Calculations on a self-trapped hole (STH) in Pt3ZnO6 in Cmmm, #65 with r2SCAN (remark: no self-trapped carrier was found) yield a polaron stabilization energy of 0.00 eV.
With r2SCAN, we obtain for a self-trapped hole in Ca4LaO(BO3)3 in Cm a polaron stabilization energy of 0.88 eV, an energy level above the valence band maximum of 2.27 eV and an energy cost of the lattice distortion of 1.39 eV.
Calculations on a self-trapped electron in Pr5Si2O8(SeO3)3F in P-1 with r2SCAN yield a polaron stabilization energy of 1.42 eV, an energy level below the conduction band minimum of 3.70 eV and an energy cost of the lattice distortion of 2.28 eV.
With r2SCAN+rVV10, we obtain for a self-trapped electron polaron in CuYCaTeSe2 in Cmcm, #63 (remark: no self-trapped carrier was found) a polaron stabilization energy of 0.00 eV.
Calculations on a self-trapped hole (STH) in 3R-RhCuO2 with r2SCAN (remark: no self-trapped carrier was found) yield a polaron stabilization energy of 0.00 eV.
Calculations on a self-trapped electron polaron in huntite-type holmium aluminium borate with r2SCAN yield a polaron stabilization energy of 1.22 eV, an energy level below the conduction band minimum of 3.70 eV and an energy cost of the lattice distortion of 2.48 eV.
Calculations on a self-trapped hole (STH) in WSr3N4 in Pmn21, #31 with r2SCAN yield a polaron stabilization energy of 0.11 eV, an energy level above the valence band maximum of 0.43 eV and an energy cost of the lattice distortion of 0.32 eV.
Calculations on a self-trapped electron polaron in W3Te2Se4 in P-6m2, #187 with r2SCAN+rVV10 (remark: no self-trapped carrier was found) yield a polaron stabilization energy of 0.00 eV.